{"formula": "bixbyite In2O3", "case": "S replacing O, charge state +2, C1 symmetry", "xc": "PBEsol at r2SCAN's lattice", "bond length S-O (at the defect) [Å]": 1.683}
{"formula": "α-quartz SiO2", "case": "Ga replacing Si next to S replacing O, charge state +2, C1 symmetry", "xc": "RPBE at r2SCAN's lattice", "bond length S-O (at the defect) [Å]": 1.620}